- Mo(110) surface covered by half a monolayer of oxygen on triply coordinated sites in a (2×1) pattern, reaction Ru(tmm)(CO)3 → RuC6H6O2* + CO* (Ru(tmm)(CO)3 = tricarbonyl(trimethylenemethane)ruthenium) at a full inhibitor layer of butanethiol (bound by BuSH → C4H9S* + ½ H2; 5.0 per nm²), A = 1.82 nm², P = 10 Pa: transition-state theory on r2SCAN+rVV10 (remark: not checked against measurements; a structure isn't fully relaxed; from a constrained structure, not a true saddle; with estimated vibrations) log10 of the prefactor of the reaction from the adsorbed state in s⁻¹ (250 °C) 12.5, log10 of the rate constant of the reaction from the adsorbed state in s⁻¹ (250 °C) -23.4
- amorphous SiO2 surface with an OH density of 4.1 nm⁻², tris(methylcyclopentadienyl)yttrium adsorbed, A = 1.45 nm², P = 10 Pa: transition-state theory on optB88-vdW//r2SCAN+rVV10 (remark: not checked against measurements; one patch of a glass that a learned potential made; the slab has a lower form) log10 of the equilibrium fractional coverage by the intact molecule, ignoring reactions (250 °C) -0.2
- bare W(110), reaction [C3H5O]* + Hf(NMe2)4 → NMe2* + [C3H5O]Hf(NMe2)3 (Hf(NMe2)4 = tetrakis(dimethylamido)hafnium) at a full inhibitor layer of acetone (bound by acetone → C3H5O* + ½ H2; 4.7 per nm²), 1.48 nm² cell: optB88-vdW//r2SCAN+rVV10 (remark: not checked against measurements) transition-state energy (relative to the separated reactants) 1.08 eV, activation barrier (from the adsorbed state) 2.03 eV, reaction energy (from the separated reactants to the adsorbed products) -0.36 eV, reaction energy (from the separated reactants to the separated products) 0.81 eV
- clean Pt(111), reaction [C2H3O2]* + Hf(NMe2)4 → NMe2* + [C2H3O2]Hf(NMe2)3* (Hf(NMe2)4 = tetrakis(dimethylamido)hafnium) at a full inhibitor layer of acetic acid (bound by AcOH → C2H3O2* + ½ H2; 7.2 per nm²), in-plane cell area 1.67 nm²: r2SCAN+rVV10 (remark: not checked against measurements; a structure isn't fully relaxed; from a constrained structure, not a true saddle) transition-state energy (relative to the separated reactants) 2.65 eV, activation barrier (from the adsorbed state) 3.22 eV
- beta-Si3N4 (0001) with 6.0 OH and 6.0 NH groups per nm², reaction N-H* + Ru(C6H6)(chd) → N-Ru(C6H6)(chd·H)* (Ru(C6H6)(chd) = (benzene)(1,3-cyclohexadiene)ruthenium), A = 1.50 nm², P = 10 Pa: transition-state theory on ωB97M-V//r2SCAN+rVV10 (remark: r2SCAN+rVV10 missed its lab check on sticking probabilities; a higher saddle may lie on the way; a lower path may exist; a spin crossing wasn't calculated; other bonds change too; the path runs on past a lower product; the product can fall back, so it assumes a further step that takes 1 s; the saddle may be that of another motion; the slab has a lower form; with estimated vibrations) log10 of the net rate per site in s⁻¹, ignoring competing reactions (150 °C) -39.7, log10 of the net rate per site in s⁻¹, ignoring competing reactions (250 °C) -34.9, log10 of the net rate per site in s⁻¹, ignoring competing reactions (350 °C) -31.6, log10 of the net rate per site in s⁻¹, ignoring competing reactions (450 °C) -29.3
- OH-terminated monoclinic HfO2(-111) (2.3 terminal and 2.3 bridging OH nm⁻²), reaction O-H* + MoO2Cl2 → O-MoO2Cl* + HCl at a full inhibitor layer of (dimethylamino)trimethylsilane (bound by SiMe3(NMe2) + H* → SiC3H9* + C2H7N; 3.1 per nm²), less one molecule per cell,, A = 1.31 nm², P = 10 Pa: transition-state theory on optB88-vdW//r2SCAN+rVV10 (remark: not checked against measurements; a lower path may exist; from a constrained structure, not a true saddle; the reference layer relaxed to a lower form; the top may be a constrained point on the way into the layer; with estimated vibrations) Arrhenius activation energy of the reaction from the adsorbed state (400 °C) 1.53 eV, log10 of the rate constant of the reaction from the adsorbed state in s⁻¹ (400 °C) 1.3, log10 of the reverse rate constant in s⁻¹ (400 °C) 6.9, log10 of the reaction probability per collision (400 °C) -3.5
- clean Cu(111), reaction [C4H9S]* + TiBr4 → Br* + [C4H9S]TiBr3 at a full inhibitor layer of butanethiol (bound by BuSH → C4H9S* + ½ H2; 6.1 per nm²), A = 1.48 nm², P = 10 Pa: transition-state theory on r2SCAN+rVV10 (remark: not checked against measurements; an inhibitor lifts off the surface, over an unknown barrier; from a constrained structure, not a true saddle; includes a rearrangement of the surface; the final products' energy is unknown; the top may be a constrained point on the way into the layer; with estimated vibrations) log10 of the net rate per site in s⁻¹, ignoring competing reactions (250 °C) -28.1, log10 of the net rate per site in s⁻¹, ignoring competing reactions (400 °C) -21.9, log10 of the net rate per site in s⁻¹, ignoring competing reactions (550 °C) -17.9
- bare TiN(100), reaction [C3H4F3S]* + Ru(EtCp)2 → EtCp* + [C3H4F3S]Ru(EtCp) (Ru(EtCp)2 = bis(ethylcyclopentadienyl)ruthenium) at a full inhibitor layer of CF3C2H4SH (bound by CF3C2H4SH → C3H4SF3* + ½ H2; 5.6 per nm²), less one molecule per cell,, 1.78 nm² cell, gas at 10 Pa: transition-state theory on optB88-vdW//r2SCAN+rVV10 (remark: not checked against measurements; from a constrained structure, not a true saddle; the final products' energy is unknown; with estimated vibrations) log10 of the net rate per site in s⁻¹, ignoring competing reactions (150 °C) -64.9, log10 of the net rate per site in s⁻¹, ignoring competing reactions (250 °C) -52.7, log10 of the net rate per site in s⁻¹, ignoring competing reactions (350 °C) -44.3
- bare Ru(10-10), reaction Hf(NMe2)4 → Hf(NMe2)3* + NMe2* (Hf(NMe2)4 = tetrakis(dimethylamido)hafnium), 0.92 nm² cell, gas at 10 Pa: transition-state theory on r2SCAN+rVV10 (remark: this method missed its lab check on sticking probabilities; crowded by its periodic images; its electronic state is in doubt; r2SCAN+rVV10's magnetism here may be an artefact; with estimated vibrations) log10 of the prefactor of the reaction from the adsorbed state in s⁻¹ (250 °C) 12.9, log10 of the rate constant of the reaction from the adsorbed state in s⁻¹ (250 °C) 7.3
- amorphous Si2N2O (1.7 NH2/nm², 3.4 OH/nm², 3.4 NH/nm²), reaction N-H* + Ru(PhEt)(Et-chd) → N-Ru(PhEt)(Et-chd·H)* (Ru(PhEt)(Et-chd) = (1-ethyl-1,4-cyclohexadiene)(ethylbenzene)ruthenium), A = 1.18 nm², P = 10 Pa: transition-state theory on rev-vdW-DF2//r2SCAN+rVV10 (remark: this method missed its lab check on sticking probabilities; a lower path may exist; its edge-sharing tetrahedra may be unusually reactive; one patch of a glass that a learned potential made; the product can fall back, so it assumes a further step that takes 1 s; the slab has a lower form; with estimated vibrations) log10 of the net rate per site in s⁻¹, ignoring competing reactions (150 °C) -23.2, log10 of the net rate per site in s⁻¹, ignoring competing reactions (250 °C) -21.8, log10 of the net rate per site in s⁻¹, ignoring competing reactions (350 °C) -20.9, log10 of the net rate per site in s⁻¹, ignoring competing reactions (450 °C) -20.3
- native cobalt oxide, modelled as wurtzite CoO(0001) with 5.7 bridging OH/nm², tricarbonyl(trimethylenemethane)ruthenium adsorbed on a full inhibitor layer of aniline (bound by aniline + OH* → C6H6N* + H2O; 3.6 per nm²), A = 1.40 nm², P = 10 Pa: transition-state theory on HSE06-D3(BJ)//r2SCAN+rVV10 (remark: not checked against measurements; with estimated vibrations) log10 of the equilibrium fractional coverage by the intact molecule, ignoring reactions (250 °C) -7.9
- distorted cubic TaN(100), bare, reaction MoO2(acac)2 → C10H13MoO6* + H* (by C-H scission, with the H going to the surface's N; MoO2(acac)2 = bis(acetylacetonato)dioxomolybdenum), in-plane cell area 1.54 nm²: optB88-vdW//r2SCAN+rVV10 (remark: not checked against measurements; a structure isn't fully relaxed; its electronic state is in doubt; other bonds change too; the ideal slab's distortion is peculiar to this cell) reaction energy (from the separated reactants to the adsorbed products) -7.03 eV
- OH- and H-passivated Si(100)-(2×1) with one of each on every dimer and the OH groups lined up on a single side of the row, reaction O-H* + Ru(tmm)(CO)3 → O-Ru(CO)3(tmm·H)* (Ru(tmm)(CO)3 = tricarbonyl(trimethylenemethane)ruthenium), A = 1.18 nm², P = 10 Pa: transition-state theory on HSE06-D3(BJ)//r2SCAN+rVV10 (remark: r2SCAN+rVV10 missed its lab check on sticking probabilities) Arrhenius activation energy of the reaction from the adsorbed state (250 °C) 1.05 eV, log10 of the rate constant of the reaction from the adsorbed state in s⁻¹ (250 °C) 2.1, log10 of the reverse rate constant in s⁻¹ (250 °C) 3.3, log10 of the forward rate per site in s⁻¹, ignoring the reverse reaction (250 °C) -6.2
- bare CoSi2(111) with the surface stacking sequence Si/Co/Si, reaction MoO2Cl2 → MoO2Cl* + Cl* at a full inhibitor layer of aniline (bound by aniline → C6H6N* + H*; 3.6 per nm²), A = 1.10 nm², P = 10 Pa: transition-state theory on optB88-vdW//r2SCAN+rVV10 (remark: not checked against measurements; from a constrained structure, not a true saddle; the inhibitors move aside, over an unknown barrier; the top may be a constrained point on the way into the layer; with estimated vibrations) log10 of the net rate per site in s⁻¹, ignoring competing reactions (250 °C) -2.5, log10 of the net rate per site in s⁻¹, ignoring competing reactions (400 °C) -3.9, log10 of the net rate per site in s⁻¹, ignoring competing reactions (550 °C) -5.8
- amorphous WO3 with 4.1 OH per nm² (a model of tungsten's native oxide), carrying the product of O-H* + RuCp2 → O-Ru(C5H5)* + CpH, reaction Ru(C5H5)* + H2 → RuH(C5H5)* + H* (with that H on an atom that held the fragment), 1.46 nm² cell, gas at 10 Pa: transition-state theory on optB88-vdW//r2SCAN+rVV10 (remark: not checked against measurements; one patch of a glass that a learned potential made; the path was followed in a higher electronic state; the precursor's own reaction is doubtful; the product can fall back, so it assumes a further step that takes 1 s) log10 of the net rate per site in s⁻¹, ignoring competing reactions (150 °C) -22.4, log10 of the net rate per site in s⁻¹, ignoring competing reactions (250 °C) -20.1, log10 of the net rate per site in s⁻¹, ignoring competing reactions (350 °C) -18.6, log10 of the net rate per site in s⁻¹, ignoring competing reactions (450 °C) -17.5
- bare WC(0001), ending in W versus amorphous SiO2 with 4.1 OH per nm², initial uptake of tricarbonyl(trimethylenemethane)ruthenium with no inhibitor, precursor pressure of 10 Pa: transition-state theory on optB88-vdW//r2SCAN+rVV10 (no better than guessing on published processes) (remark: r2SCAN+rVV10 missed its lab check on sticking probabilities; first steps on ideal surfaces, not a film's selectivity; one patch of a glass that a learned potential made; the limits are for a further step that takes 1 s or no time; the reference surface relaxed to a lower form; the slab has a lower form; this approach missed its lab check on selectivity; uptake on WC(0001) may be too high) lower limit of log10 of the uptake rate on WC(0001) over that on SiO2 (250 °C) 4.7, lower limit of log10 of the uptake rate on WC(0001) over that on SiO2 (350 °C) 4.8, upper limit of log10 of the uptake rate on WC(0001) over that on SiO2 (250 °C) 6.9, upper limit of log10 of the uptake rate on WC(0001) over that on SiO2 (350 °C) 8.7
- bare WC(0001), ending in W, reaction Hf(NEtMe)4 → Hf(NEtMe)3* + NEtMe* (Hf(NEtMe)4 = tetrakis(ethylmethylamido)hafnium), 0.88 nm² cell: r2SCAN+rVV10 (remark: not checked against measurements) reaction energy (from the separated reactants to the adsorbed products) -3.29 eV
- amorphous Al2O3 with 7.2 OH per nm², reaction O-H* + MoCl5 → O-MoCl4* + HCl at a full inhibitor layer of octylphosphonic acid (bound by OctPO3H2 → OctPO3H2*; 4.5 per nm²), 1.11 nm² cell, gas at 10 Pa: transition-state theory on r2SCAN+rVV10 (remark: not checked against measurements; from a constrained structure, not a true saddle; one patch of a glass that a learned potential made; the reference layer relaxed to a lower form; the slab has a lower form; with estimated vibrations) log10 of the prefactor of the reaction from the adsorbed state in s⁻¹ (400 °C) 10.3, log10 of the rate constant of the reaction from the adsorbed state in s⁻¹ (400 °C) -25.9
- Mo native oxide, modeled as a-MoO3 with 4.1 OH/nm², reaction Ru(tmm)(CO)3 → Ru(tmm)(CO)2* + CO (Ru(tmm)(CO)3 = tricarbonyl(trimethylenemethane)ruthenium) at a full inhibitor layer of pyridine (bound by pyridine → C5H4N* + H*; 2.0 per nm²), A = 1.46 nm², P = 10 Pa: transition-state theory on optB88-vdW//r2SCAN+rVV10 (remark: not checked against measurements; a structure isn't fully relaxed; its electronic state is in doubt; one patch of a glass that a learned potential made; with estimated vibrations) Arrhenius activation energy of the reaction from the adsorbed state (250 °C) 1.60 eV, log10 of the rate constant of the reaction from the adsorbed state in s⁻¹ (250 °C) -1.4